Computed values

Task: estimate the PBE result for the (110) surface of anatase TiO2 [I41/amd] (4.0 Å film).
Answer: IP 6.0 eV
Experiment gives TiO2 (anatase, I41/amd) an ionisation energy of 7.3 eV (valence band maximum relative to vacuum).